Task: estimate the r2SCAN with HSE06 band edges result for a substitutional manganese impurity at the aluminum site in α-Al₂O₃ (under the most favourable growth conditions for the dopant, Δμ_Mn = -2.46 eV and Δμ_Al = -5.38 eV relative to the elemental phases) (remark: not checked against measurements).
Answer: formation energy in the +1 charge state with the Fermi level at the valence band maximum -2.61 eV, formation energy in the 0 charge state with the Fermi level at the valence band maximum 0.68 eV, formation energy in the -1 charge state with the Fermi level at the valence band maximum 4.94 eV, formation energy in the -2 charge state with the Fermi level at the valence band maximum 13.55 eV and formation energy (E_F = E_g/2) 0.68 eV

Q: What does ωB97M-V//ωB97X-D3(BJ) give for the gas-phase dissociation SMe → CH3 + S (parent molecule: methanethiyl radical) (remark: not checked against measurements)?
A: The bond strength (BDE, 0 K) is 3.18 eV.

Q: What does DFT (PBEsol) give for interstitial Ga in 4H-SiC (P63mc) (in the lowest form on its migration path) (remark: a rival form or path lies close; not checked against measurements)?
A: The relaxation volume at charge +1, Fermi level at the top of the valence band is 15.0 Å^3 and the trace of the relaxation volume tensor for q = +1, E_F at the CBM is 15.2 Å^3.

Task: estimate the PBEsol ΔSCF on r2SCAN+rVV10 geometries result for a C atom (bonded to H and 2 C; one of 3 alike) of intact adsorbed MgCp2 on α-cristobalite SiO2(101) with 4.9 single silanols per nm² (coverage 0.61 per nm²) (remark: not checked against measurements; partly dissociated, with a bond stretched by over 18%).
Answer: C 1s BE shift from Cp2Mg vapor (reference atom: C bonded to H, 2 C and Mg) -0.81 eV

Q: What does r2SCAN+rVV10 give for ZB AlN containing 41.7% erbium (cation basis) (fully relaxed Al₂₈Er₂₀N₄₈ supercell, one special quasi-random structure) (remark: not checked against measurements)?
A: The lattice parameter a is 4.701 Å.

Task: estimate the ωB97M-V//r2SCAN+rVV10 result for AlMe2Cl adsorbed on bare anatase TiO2(001) (coverage 0.78 per nm², intact) (remark: not checked against measurements; the real surface's reconstruction is left out; counts from the monomer, though the vapour can be largely dimers; at best metastable, as a reacted form is lower in r2SCAN+rVV10).
Answer: adsorbate binding energy E_b (more negative = stronger binding) -3.11 eV

Task: estimate the r2SCAN meta-GGA result for an O atom (of a hydroxyl; neighbours In at 2.14 Å (which has 5 O), In at 2.16 Å (5 O), Zn at 2.26 Å (5 O); H at 0.984 Å; 0.98 Å from the defect) at interstitial H (charge +1; as a hydroxyl; nearest metals In at 2.6 Å, Zn at 2.6 Å, Ga at 2.7 Å, In at 2.8 Å and Zn at 2.8 Å) in low-density a-InGaZnO₄ model with ρ = 5.24 g·cm⁻³ (remark: not checked against measurements; a learned potential made the glass; without the cell's charged background, about 0.2 eV higher per unit of positive charge; with the core hole its sign may differ).
Answer: initial-state O 1s core-level binding energy shift relative to the O average in the defect-free film 1.19 eV and initial-state O 1s core-level binding energy shift relative to the same atom in the defect-free structure 1.66 eV

Task: estimate the r2SCAN meta-GGA result for O_i in amorphous Ga₂O₃ (remark: a learned potential made the glass; not checked against measurements, and a related check on crystals missed).
Answer: site-to-site variation (standard deviation) of the 0/-2 defect level 0.20 eV and standard deviation of ε(0/-2) − E_VBM across sites 0.24 eV

Q: What does RPBE//rev-vdW-DF2 give for the dissociation of adsorbed RuO₃ into adsorbed RuO₂ and O on CO-precovered Ru(0001) (7.9 CO per nm²) (1.02 nm² of surface per periodic cell) (remark: any barrier to entering the layer is left out; the top lies below the separated reactants or products)?
A: The apparent activation barrier, referenced to the gas-phase reactant is -1.65 eV.

Task: estimate the r2SCAN+rVV10//rev-vdW-DF2 result for scission of surface-bound Al(CH₃)F₂ into surface-bound AlF₂ and CH₃ on Rh(211) (remark: this method puts whole depositions too far uphill; the slab's lower magnetic state isn't used).
Answer: reaction energy with each species adsorbed separately -0.59 eV

Task: estimate the r2SCAN+rVV10 result for antipolar o-HfO₂ (Pbca) (ε_xx = ε_yy = +1% referred to the polar phase's (001) plane, this phase's own lowest-energy orientation).
Answer: volume/cation 33.18 Å^3 and σ_in-plane, mean (+ tensile, − compressive) 3.8 GPa

Q: What does r2SCAN+rVV10//rev-vdW-DF2 give for the surface reaction CH₃CH* + O* ⟶ CH₂CH* + OH* on the Mo(111) slab (remark: the same calculation in rev-vdW-DF2 missed its lab check)?
A: The activation energy relative to the separately adsorbed reactants is 0.95 eV.